Computed values

LiMnTiO4 (P3121) by r2SCAN+U -> volume per atom 11 Å³ per atom
BaSrCu2S3 (C2/c) by r2SCAN meta-GGA -> theoretical density 4.51 g/cm³, formation energy ΔEcp relative to the most competing phases 20 meV per atom, atomization energy per atom 4.42 eV/atom
GaSi (C2221) by r2SCAN meta-GGA -> magnetization M 0.0 Bohr magnetons per atom
V2NiH6 (I4/mmm) by DFT (PBEsol) -> calculated energy band gap 0.0 eV
Mg3VO4 (P4/mmm) by r2SCAN+U -> bulk modulus K 172 GPa
SrNi6PtAl6O18 (R-3) by HSE06 hybrid DFT -> magnetization M 0.0 Bohr magnetons per atom
MgB2O4 (C222) by r2SCAN meta-GGA -> volume per atom 8 Å³ per atom
TcO3 (Pnma) by HSE06 hybrid DFT -> calculated energy band gap 1.8 eV
CoGaSn2Sb3 (Pmmm) by r2SCAN+rVV10 -> ΔEf 0.1 eV/atom
Ca4AuSb3 (P63/mmc) by r2SCAN meta-GGA -> ΔEf -1.0 eV/atom
YSc3O6 (R3) by HSE06 hybrid DFT -> calculated Eg (direct) 6.24 eV
Li6Tc3N6HF2 (P63/mcm) by HSE06 hybrid DFT -> ΔEf -1.0 eV/atom
MgScAlHfO6 (R3) by HSE06 hybrid DFT -> calculated Eg (direct) 6.86 eV
dhcp FeH, double counting: fixed, bands: r2scan, kelvin: 600 by r2SCAN+DMFT at 600 K with a fixed double counting -> minimum of the magnetic-ion character at the VBM and at the CBM (DMFT, 0 if gapless or if the gap is set by a wide band) 0.00 %, mean persistent Fe moment (DMFT) 1.23 μB
TaV2C2 (Fddd) by r2SCAN meta-GGA -> theoretical density 9.07 g/cm³, formation energy ΔEcp relative to the most competing phases 76 meV per atom, atomization energy per atom 7.09 eV/atom, DOS at the Fermi level 0.57 per eV per atom
Sc2SbTe5 (I4/mmm) by r2SCAN+rVV10 -> theoretical density 6.05 g/cm³, formation energy ΔEcp relative to the most competing phases 283 meV per atom, atomization energy per atom 3.63 eV/atom, DOS at the Fermi level 0.67 per eV per atom